Computed values

* (101)-oriented alpha-cristobalite SiO2 with 4.9 Q3 Si-OH surface sites per nm², band of the Hf-O stretch of O bonded to Hf and Mg (mixed with the Mg-O stretch of O bonded to Hf and Mg; one mode per cell) at the reacting site after the step Mg-O-H* + HfCl4 → Mg-O-HfCl3* + HCl (earlier: MgCp2 binds at O-H and loses Cp as CpH, then H2O replaces the grafted group's Cp with OH, releasing CpH), 1.6 nm² cell: PBEsol (remark: not checked against measurements; the product may have lower forms) absolute IR intensity A per cell (E-field perpendicular to the surface) 93 km/mol